Calculated properties

At the transition-state theory on r²SCAN+rVV10 level, the reaction [C8H17O3P]H* + MoCl5 → [C8H17O3P]MoCl4* + HCl at a full inhibitor layer of octylphosphonic acid (bound by OctPO3H2 → PC8H18O3* + ½ H2; 5.9 per nm²) on bare Mo(110) (1.54 nm² cell, gas at 10 Pa) (remark: not checked against measurements; from a constrained structure, not a true saddle; with estimated vibrations) shows a log10 of the reaction probability at 400 °C of -54.6.